At the LDA level, NbSSe (P63mc) shows a DOS(E$_{F}$) of 0.984 states/eV per atom.